DFT results

Fe8O11 (space group C2) | r2SCAN+U | formation energy: -1.60 eV/atom
CePt2B2C (space group I4/mmm) | r²SCAN | magnetic moment: 0.00 μB/atom
ZrAg3Cs2F12 (space group R-3m) | r²SCAN | magnetic moment: 0.06 μB/atom
HgBiOS (space group C2/m) | r2SCAN with spin-orbit coupling | spin splitting at the valence edge in r2SCAN: 0.000 meV | Rashba coefficient of the valence edge in r2SCAN: 0.00 eV Å | spin splitting at the conduction edge in r2SCAN: 0.000 meV | Rashba coefficient of the conduction edge in r2SCAN: 0.00 eV Å | valley splitting of the valence edge in r2SCAN: 0.000 meV
ErSF (space group P4/nmm) | r²SCAN | formation energy: -3.35 eV/atom
ZrGaS2 (space group P6_3/mmc) | r²SCAN | formation energy: -1.14 eV/atom
cubic potassium magnesium chloride | r²SCAN | density: 2.29 g/cm³ [measured: KMgCl3 (phase not stated): density = 2.2 g/cm³]
HgLi2O2 (space group R-3m) | r²SCAN | volume: 12.4 Å³/atom
Cs2Li2Al3Cl13 (space group P1) | r2SCAN+rVV10 | volume: 27.1 Å³/atom
TcMnSr2O6 (space group I4/m) | r²SCAN | largest atomic moment: 2.33 μB | magnetisation: 0.01 T | size of the spin polarisation at Fermi level: 33 % | lead of parallel spins over the best other order: -181 meV per magnetic atom
Sm2O6 (space group R-3c) | HSE06 (remark: 4f levels left out) | calculated least direct gap: 5.66 eV
CrRbCl3 (space group I4/mcm) | r2SCAN+U+rVV10 | density: 3.27 g/cm³ | energy above competing phases: -11 meV/atom | states at Fermi level: 0.03 per eV per atom